Computed values

Within PBEsol+SOC, Mg2LaPrPt2In6 in Pmm2 is found to have a calculated band gap of 0.00 eV. The (101) surface of Zr4CuGa in P4/mcc (4.1 Å film) was studied in HSEsol, where its calculated band gap equals 0.00 eV. Within HISS+SOC, Zr4AgZn(110) surface in P4/mmm (9.2 Å film) is found to have a calculated band gap of 0.00 eV. Within HSEsol, CsSrCl3 in P4/mbm is found to have a calculated band gap of 6.49 eV. CaLa4Ag5(110) surface in P4/mmm (10.5 Å film) was studied in HISS, where its calculated band gap equals 0.00 eV. Within DFT-r2SCAN, PdNiSn(001) surface in P21/m (12.4 Å film) is found to have a calculated band gap of 0.00 eV. NaLi3NpO5 in Cm was studied in HISS, where its calculated band gap equals 4.92 eV. ordered Ba0.5Sr0.5Ir in Pmc21 was studied in DFT-r2SCAN, where its calculated band gap equals 0.00 eV. The (110) surface of TiTaMoIr in F-43m (6.6 Å film) was studied in DFT-HSE06, where its calculated band gap equals 0.00 eV. MgYAu2(10-10) surface in P63/mmc (4.0 Å film) was studied in DFT-HSE06, where its calculated band gap equals 0.00 eV. Within DFT-HSE06, YNbN2(100) surface in Pnma (14.0 Å film) is found to have a calculated band gap of 0.00 eV. Within DFT-r2SCAN, TaNb4 in I4/m is found to have a calculated band gap of 0.00 eV.